Calculations on In2AsSb (P4/nmm, No. 129) with r2SCAN meta-GGA yield a formation energy of -0.1 eV/atom.
Calculations on Cs2SO3 (P-3m1) with r2SCAN+D3(BJ) (remark: doubtful: it includes the strain energy of another functional's geometry) yield a formation energy of -1.9 eV/atom. As measured, Cs2SO3 (phase not stated) has a formation enthalpy of -1134.7 kJ/mol (single crystal, 298 K).
With DFT-LDA, we obtain for WTiSi2 (Pmn2_1, No. 31) (remark: doubtful: it includes the strain energy of another functional's geometry) a formation energy of -0.5 eV/atom.
With r2SCAN+rVV10, we obtain for La3Pt2NiIn3 (P-62m, No. 189) a formation energy of -0.9 eV/atom.
With DFT (PBEsol), we obtain for Sc4P3Te (P63/mmc) a formation energy of -1.5 eV/atom.
Calculations on Bi4SeS2Te3 (Pm, No. 6) with rev-vdW-DF2 yield a formation energy of -0.3 eV/atom.
With PET-OMAD-S (machine-learned potential), we obtain for Y2Pd12BiSb (I4/mmm, No. 139) a formation energy of -0.6 eV/atom.
Calculations on ZnCd2In3P3Se3 (Cm, No. 8) with DFT-LDA (remark: doubtful: it includes the strain energy of another functional's geometry) yield a formation energy of -0.4 eV/atom.
Calculations on a sheet of HfPt4S2Se8 (Cm) (1 layer) with r2SCAN+D3(BJ) yield a formation energy of -0.6 eV/atom.
Calculations on Hf3TiS2Se6 (C2, No. 5) with r2SCAN+D3(BJ) yield a formation energy of -1.6 eV/atom.
Calculations on Ca4PdAg (P4/mcc, No. 124) with r2SCAN meta-GGA yield a formation energy of -0.4 eV/atom.
With MACE-MPA-0 (machine-learned potential), we obtain for Ca2AuGa (Fm-3m) a formation energy of -0.6 eV/atom.
Calculations on Ca2MgAsSb (Cmc2_1, No. 36) with DFT (PBEsol) yield a formation energy of -1.0 eV/atom.
With HSE06 hybrid DFT, we obtain for Zr8N2O (C2/m) (remark: doubtful: it includes the strain energy of another functional's geometry) a formation energy of -1.3 eV/atom.
With PET-MAD-S 1.6+D3(BJ) (machine-learned potential), we obtain for chalcopyrite AgInSe2 (I-42d) a formation energy of -0.5 eV/atom. Experimentally, it has a formation enthalpy of -241.8 kJ/mol.
Calculations on Ti3MoCo2 (P4/mmm, No. 123) with MACE-MPA-0 (machine-learned potential) yield a formation energy of -0.3 eV/atom.